r²SCAN+rVV10 predicts that ScCp3 adsorbed on α-cristobalite SiO2(101) with 4.9 single silanols per nm² (molecularly adsorbed at 0.61 per nm²) (remark: partly dissociated, with a bond stretched by over 18%) has a shortest Sc(adsorbate)-O(surface) bond length of 2.33 Å, a largest change in Sc–C bond distance upon adsorption of 1.399 Å and a largest Δd(C-C) on adsorption of 0.023 Å.